Computed values

the reaction Ni(NO)* → Ni* + NO* on Si-terminated NiSi2(111) / optB88-vdW//rev-vdW-DF2 (remark: this method puts whole depositions too far uphill; the surface itself rearranges) / reaction energy relative to isolated adsorbed species, without coadsorbate interactions: -0.36 eV
otherwise H-terminated 4H-SiC(0001) with bilayer steps, reaction F* + H* → HF(g) (recombinative desorption) at an atom of a step's edge and the lower terrace's nearest (C-F and Si-H), 2.62 nm² simulation cell / rev-vdW-DF2//r²SCAN+rVV10 (remark: not checked against measurements) / reaction energy with products at infinite separation: 2.12 eV / reaction energy to the adsorbed products, before desorption: 1.89 eV / desorption energy of the gaseous product: 0.23 eV
the reaction SiCl3OC(CH3)(CHC(CH3)(O))* → SiCl2OC(CH3)(CHC(CH3)(O))* + Cl* on Ni/Si-terminated NiSi(111) / rev-vdW-DF2 (remark: not checked against measurements; a lower, chelated state may have been missed; the surface itself rearranges) / reaction energy relative to isolated adsorbed species, without coadsorbate interactions: -1.63 eV
MoHF5(ads) → MoF5(ads) + H(ads) on the Mo(110) surface / rev-vdW-DF2 (remark: this method puts whole depositions too far uphill) / reaction energy relative to isolated adsorbed species, without coadsorbate interactions: -0.84 eV
Al(CH3)Cl(a) → Al(CH3)(a) + Cl(a) on the Al-terminated (110) face of Al3Ti / r²SCAN+rVV10//rev-vdW-DF2 (remark: this method puts whole depositions too far uphill) / reaction energy relative to isolated adsorbed species, without coadsorbate interactions: 0.26 eV
amorphous RuO2 film on Ru(0001) bearing 3.8 OH/nm² (model of the native oxide on Ru), reaction [C4H9S]* + Ru(tmm)(CO)3 → [C4H9S]Ru(tmm)(CO)2* + CO (Ru(tmm)(CO)3 = tricarbonyl(trimethylenemethane)ruthenium) at a full inhibitor layer of butanethiol (bound by BuSH + OH* → C4H9S* + H2O; 3.8 per nm²), less one molecule per cell,, 1.57 nm² periodic slab model / rev-vdW-DF2//r²SCAN+rVV10 (remark: not checked against measurements; its electronic state is in doubt; one patch of a glass that a learned potential made; the reference layer relaxed to a lower form) / reaction energy with the products still adsorbed, referenced to the separated reactants: 0.84 eV / net reaction energy with reactants and products at infinite separation: 1.07 eV
step NH3* + Br* → NH2* + HBr* on the Al-terminated γ-TiAl(110) surface / r²SCAN+rVV10//rev-vdW-DF2 (remark: not checked against measurements; the slab's lower magnetic state isn't used) / reaction energy relative to isolated adsorbed species, without coadsorbate interactions: 1.13 eV
Al(111) with its terrace covered by 5.4 Cl per nm², etch step *AlCl + *Cl → AlCl2(g) (the Al is an adatom, and takes Cl from the terrace), in-plane supercell area: 1.10 nm2 / rev-vdW-DF2//r²SCAN+rVV10 (remark: not checked against measurements; another form of the site takes a further ligand with no barrier) / reaction energy to the adsorbed products, before desorption: -0.43 eV